Calculated properties

Crystal  Symmetry  Case  Theory  Density of electronic states g(E) within roughly 0.4 eV on either side of the Fermi level [states/eV per atom]
Al4 Ir1 Pd3  R3  neutral V_{Ir} defect, 32 atoms/cell  DFT (LDA)  0.369